Simulation summary

When an In atom (bonded to 6 O at 2.05 to 2.28 Å) in InGaZnO4 in the amorphous phase (defect-free, quenched sample 6) is calculated with DFT-r2SCAN (remark: such values missed their lab check, which had only other elements; a learned potential made the glass), the ¹¹⁵In quadrupolar coupling constant C_Q is 202 MHz and the electric field gradient asymmetry parameter is 0.73.